| Formula | Space group | Case | Method | Result |
|---|---|---|---|---|
| YSc2O4 | Cmcm | - | r²SCAN | lattice constant a 3.120 Å; lattice constant b 10.33 Å; lattice constant c 10.29 Å |
| silver(I) dichromate | P-1 | substitutional Mg on the Ag site (Mg_Ag) (5-fold site), substituted fraction x = 1/8 | r²SCAN | lattice constant a 6.727 Å; lattice constant b 6.932 Å; lattice constant c 7.184 Å; mean distance from the doped site to its 5 nearest neighbours 2.058 Å; change in volume per atom 0.608 % |